Crystal	Symmetry	Theory	Result
FeRh8	#139	DFT (r2SCAN)	nearest-neighbour Rh–Rh distance 2.66 Å; shortest Fe–Rh bond length 2.67 Å
La2CoNi3Si4	#115	DFT (r2SCAN)	shortest Ni–Si bond length 2.32 Å; shortest Co–Si bond length 2.33 Å; shortest La–Si bond length 3.17 Å
PmCoH6	R-3m	DFT (r2SCAN)	shortest Co–H bond length 1.51 Å; shortest Pm–H bond length 2.44 Å
IrPd2Zn4	#139	DFT (r2SCAN)	shortest Ir–Zn bond length 2.59 Å; shortest Pd–Zn bond length 2.59 Å
MgGa4Al	#12	DFT (r2SCAN)	nearest-neighbour Ga–Ga distance 2.62 Å; shortest Ga–Al bond length 2.76 Å; shortest Mg–Ga bond length 2.93 Å
La4Zn2Al	#166	DFT (r2SCAN)	shortest La–Zn bond length 3.12 Å; shortest La–Al bond length 3.28 Å
FeIrAs6	#12	DFT (r2SCAN)	shortest Fe–As bond length 2.37 Å; shortest Ir–As bond length 2.43 Å
VMo4Rh5	#47	DFT (r2SCAN)	nearest-neighbour Rh–Rh distance 2.66 Å; shortest V–Mo bond length 2.68 Å; shortest Mo–Rh bond length 2.72 Å
Y2Ru2Si	C2/c	DFT (r2SCAN)	shortest Ru–Si bond length 2.42 Å; shortest Y–Ru bond length 2.86 Å
Y2MnPdC	P4/mmm	DFT (r2SCAN)	shortest Mn–C bond length 1.93 Å; shortest Y–C bond length 2.46 Å; shortest Y–Pd bond length 3.13 Å
Y2Au6Si3	#189	DFT (r2SCAN)	shortest Au–Si bond length 2.39 Å; shortest Y–Au bond length 3.04 Å
P5N5Br10	#2	r2SCAN+rVV10	shortest P–N bond length 1.57 Å; shortest P–Br bond length 2.17 Å
PdF2	P3121	DFT (r2SCAN)	shortest Pd–F bond length 1.98 Å
Ba3TiTa4O15	Pc	DFT (r2SCAN)	shortest Ti–O bond length 1.78 Å; shortest Ta–O bond length 1.90 Å; shortest Ba–O bond length 2.72 Å
Ni3V2Se8	#55	DFT (r2SCAN)	shortest Ni–Se bond length 2.30 Å; shortest V–Se bond length 2.42 Å
Ti12AuIn3	#123	DFT (r2SCAN)	shortest Ti–Au bond length 2.87 Å; nearest-neighbour Ti–Ti distance 2.87 Å; shortest Ti–In bond length 2.97 Å